Simulation summary

* monoclinic (P21/c) HfO2 with Al on 6.25% of the cation sites, Ce on 3.12% of the cation sites and compensating vacancies on 1.56% of the O sites, stress-free, one quasi-random Hf29Al2CeO63 cell: r²SCAN (remark: not checked against measurements) mean electronic dielectric constant 4.55
* W_Ga with added H near the a-Al₂O₃/a-InGaZnO₄ interface, depth in a-InGaZnO₄ = 0.5 Å, relative to interface 1: HSE (remark: one site in one model; includes a wider rearrangement of the stack; the passivant doesn't stay bonded at the defect; not checked against measurements) E_bind of H (isolated-atom reference, positive = stable against loss of the atom), same charge +3 with and without the atom 0.93 eV, energy required to remove the H atom to a free atom, with the Fermi level at the VBM of amorphous InGaZnO₄ 4.61 eV, energy released on binding a free H atom, with the Fermi level at mid-gap of amorphous InGaZnO₄ 3.30 eV, energy gain on capture of a free H atom (positive if bound), Fermi level at the a-InGaZnO₄ conduction band minimum 1.99 eV
* gas-phase ion-pair formation e⁻ + Cu(acac)(SMe2) → Cu(SMe2)⁺ + acac⁻ + e⁻, acac: acetylacetonato: r2SCAN-D4//ωB97X-D3(BJ) (remark: not checked against measurements) thermodynamic threshold (T = 0 K) 7.39 eV
* organosilica glass (SiCOH) with Si:CH3 = 3:2 (model composition Si₂₇C₁₈O₄₅H₅₄), one NO molecule, most favorable site in one cell, center to nearest glass atom 2.6 Å before insertion, shortest contact after insertion 2.54 Å for O–H, no thermal motion: r2SCAN+rVV10 (remark: the glass is a bond-switching model; the search can miss sites where the gas takes an electron or reacts) net Bader charge on the molecule -0.03 e, on-molecule spin as a fraction of the free-molecule spin (S/S_free) 0.97, bond length of the molecule 1.166 Å, max. glass-atom displacement 0.42 Å, glass-network distortion energy ΔE_dist 0.02 eV
* non-crystalline InGaZnO₄, O atom (bonded to 1 In, 1 Ga and 1 Zn; 2.87 Å from the defect) at an O vacancy holding one H (charge -1; as H on metal; the missing O was bonded to 3 In and 1 Ga; nearest metals In at 1.6 Å, In at 1.8 Å, In at 2.2 Å, Zn at 3.5 Å and Ga at 3.6 Å): HSE06 on r2SCAN geometries (remark: such values missed their lab check; a learned potential made the glass; metals trap two of the electrons, and in HSE06 such forms are almost never as stable as charge +1) electric quadrupole coupling constant C_Q of the O-17 nucleus 4.10 MHz
* gaseous RuF2(OH), name: difluoro(hydroxo)ruthenium: PBE0-D3(BJ)//ωB97X-D3(BJ) (remark: not checked against measurements; a ground state's spin is unsure) EA_ad 2.23 eV
* Ag at an Ta site in a-TaB₂, avg. over sites: r²SCAN (remark: not checked against measurements; a learned potential made the glass; some hops differ from the host atom's; sites were chosen for an easy hop of the host's atom) binding energy to a neighboring Ta vacancy (positive = attractive) 0.48 eV
* one adsorbed S atom on an Co(0001) substrate: RPBE (remark: not checked against measurements) atomic adsorption energy with respect to the isolated atom (negative means binding) -4.729 eV